Calculated properties

Q: What does r2SCAN+rVV10 give for a Br atom (in Br2Hf; bonded to Hf; one of 2 alike) of the adsorbed product of the step O-H* + O-HfBr3* → (O)2HfBr2* + HBr (earlier: HfBr4 binds at O-H and loses Br as HBr) on amorphous SiO2 with 4.1 OH per nm² (coverage 0.69 per nm²) (remark: one small patch, and a learned potential made the glass; the surface is metastable, as it has a lower form; the product may have lower forms)?
A: The bond length Br-Hf is 2.47 Å and the height above the adsorbate-free surface's top heavy atom is 2.8 Å.

Task: estimate the r2SCAN+rVV10 result for a Br atom (bonded to Hf, and to 2 Mo of the surface; one of 2 alike) of intact adsorbed HfBr4 on Mo(110) with one threefold-site O atom per two top-layer Mo atoms (2×1 periodicity) (surface concentration Γ = 0.89 nm⁻²) (remark: partly dissociated, with a bond stretched by over 18%).
Answer: bond length Br-Hf 2.96 Å, shortest bond length Br-Mo (to the surface) 2.73 Å, longest bond length Br-Mo (to the surface) 2.91 Å and height above the adsorbate-free surface's top heavy atom 1.3 Å